At the r2SCAN+rVV10 with HSE06 band edges level, interstitial Te in Zn3BeTe4 (P-43m) (in the growth that favours it most) shows a formation energy with Fermi level at valence band top (charge +2) of 2.53 eV, a formation energy with Fermi level at valence band top (charge +1) of 2.45 eV, a formation energy with Fermi level at valence band top (charge 0) of 2.79 eV, a formation energy with Fermi level at valence band top (charge -1) of 5.07 eV and a formation energy with Fermi level at valence band top (charge -2) of 6.93 eV.

At the r2SCAN level, a random alloy of Zr0.75La0.25Ge (Pnma) shows an energy of formation of -0.78 eV per atom.

At the r2SCAN+rVV10 level, an isolated Si impurity in orthorhombic SrPdBi (#62) (remark: it replaces Bi) shows a heat of solution at saturation of 1.11 eV and a change of volume of -10.1 Å³ per solute atom.

At the r2SCAN level, the (111) facet of orthorhombic cordierite Mg2Al4Si5O18 (a half layer of O termination above O) shows a surface energy of 1.71 J/m².